[HSEsol] CuLuS₂ (P6₃mc, no. 186): magnetic moment per atom = 0.0 μB per atom
[r2SCAN] PdMnRb₂F₆ (Fm3̄m, no. 225): magnetic moment per atom = 0.3 μB per atom
[r2SCAN] VSeS (P2₁/m, no. 11): magnetic moment per atom = 0.4 μB per atom
[r2SCAN] K2PtBr4 (P4/mmm): magnetic moment per atom = 0.0 μB per atom
[r2SCAN] KCuZnF6 (F-43m): magnetic moment per atom = 0.0 μB per atom
[r2SCAN+rVV10] Rb2TlLuBr6 (Fm-3m): magnetic moment per atom = 0.0 μB per atom
[r2SCAN] thallium bismuth telluride (R3̄m, no. 166): magnetic moment per atom = 0.0 μB per atom
[r2SCAN+U] ferric chloride (C2/m, no. 12): magnetic moment per atom = 0.0 μB per atom
[r2SCAN] Mg₄KN₃ (P4/mmm, no. 123): magnetic moment per atom = 0.0 μB per atom
[PBE] manganese(III) oxychloride (Pmmn, no. 59): magnetic moment per atom = 1.3 μB per atom
[r2SCAN+rVV10] Fe₂RbCsTe₄ (C2, no. 5): magnetic moment per atom = 0.0 μB per atom
[PBE] NaZr4S8 (F-43m): magnetic moment per atom = 0.0 μB per atom
[r2SCAN+U] MnVF5 (C2/m): magnetic moment per atom = 0.0 μB per atom
[r2SCAN+rVV10] magnesium indium sulfide (Fd3̄m, no. 227): magnetic moment per atom = 0.0 μB per atom
[r2SCAN] Ru₅FeSc₂B₂ (P4/mbm, no. 127): magnetic moment per atom = 0.0 μB per atom
[r2SCAN+rVV10] Zr₂CN₄ (P3̄m1, no. 164): magnetic moment per atom = 0.0 μB per atom
[r2SCAN+rVV10] ZnBi₂PbTe₅ (R3m, no. 160): magnetic moment per atom = 0.0 μB per atom
[r2SCAN] BeV₄GeC₂ (P6̄m2, no. 187): magnetic moment per atom = 0.0 μB per atom
[r2SCAN] CuN₂I₂ (C2/m, no. 12): magnetic moment per atom = 0.0 μB per atom
[r2SCAN] RhRb₄O₅ (I4, no. 79) (remark: the magnetic order is undecided): magnetic moment per atom = 0.0 μB per atom
[PBE] NiWSi (Cmcm, no. 63): magnetic moment per atom = 0.0 μB per atom
[r2SCAN] LaNiIr4 (Cmmm): magnetic moment per atom = 0.1 μB per atom
[r2SCAN+rVV10] HgCuSI (Pna2₁, no. 33): magnetic moment per atom = 0.0 μB per atom
[r2SCAN] Ag2ReF6 (P-31m) (remark: the magnetic order is undecided): magnetic moment per atom = 0.0 μB per atom
[r2SCAN] K2Cu2IrO6 (C2/m): magnetic moment per atom = 0.0 μB per atom
[HSEsol] KMgP (P213): magnetic moment per atom = 0.0 μB per atom
[r2SCAN] AlLi₃O₃ (P3̄1m, no. 162): magnetic moment per atom = 0.0 μB per atom
[r2SCAN+rVV10] LiNaTeO₄ (P2/c, no. 13): magnetic moment per atom = 0.0 μB per atom
[r2SCAN+U+rVV10] RuMnBr₆ (C2, no. 5): magnetic moment per atom = 0.0 μB per atom
[r2SCAN] InIrU (P6̄2m, no. 189): magnetic moment per atom = 0.0 μB per atom
[r2SCAN+U] MnCsCl₄ (P4/mmm, no. 123): magnetic moment per atom = 0.7 μB per atom
[PBE] Ni₄CaB (P6/mmm, no. 191): magnetic moment per atom = 0.0 μB per atom